HSE06 gives the (F<sub>O</sub>–Vac<sub>O</sub>) defect complex in A-La<sub>2</sub>O<sub>3</sub> (charge -1, spin 1, on the O site with 6 La at a mean 2.73 Å and the O site with 4 La at a mean 2.39 Å, about Cs symmetry, nucleus: La with 6 O at 2.38 to 2.85 Å, 3.68 Å from the atom with the most spin) (remark: hardly checked against measurements for such a metal; the orbital term is left out, and may be large; the isotropic part lacks core polarization) a principal ¹³⁹La hyperfine coupling of smallest magnitude of -1.19 MHz, an intermediate-magnitude principal value of the ¹³⁹La hyperfine tensor of -10.3 MHz and a ¹³⁹La A-tensor principal component (largest in magnitude) of -13.0 MHz.
HSE06 predicts that the (La<sub>Zr</sub>–Y<sub>Zr</sub>) defect complex in HfZrO<sub>4</sub> [Pc] (polar orthorhombic phase, Hf and Zr in alternate (001) planes, charge -1, spin 1/2, about C1 symmetry, nucleus: La with 8 O at 2.29 to 2.94 Å, part of the defect, 2.29 Å from the atom with the most spin) (remark: this charge is never the stable one; the isotropic part lacks core polarization) has a principal ¹³⁹La hyperfine coupling of smallest magnitude of 78.9 MHz, an intermediate-magnitude principal value of the ¹³⁹La hyperfine tensor of 79.7 MHz and a ¹³⁹La A-tensor principal component (largest in magnitude) of 239 MHz.
HSE06 predicts that La on Hf's site in HfO2 [Pca21] (charge +1, spin 1, about C1 symmetry, nucleus: La with 8 O at 2.28 to 3.03 Å, part of the defect, 4.7 Å from the atom with the most spin) (remark: a lower, rearranged state exists; the defect's images may have set the spin's place; the electron may be partly the host's own; the isotropic part lacks core polarization) has a principal ¹³⁹La hyperfine coupling of smallest magnitude of 34.5 MHz, an intermediate-magnitude principal value of the ¹³⁹La hyperfine tensor of 61.5 MHz and a ¹³⁹La A-tensor principal component (largest in magnitude) of 115 MHz.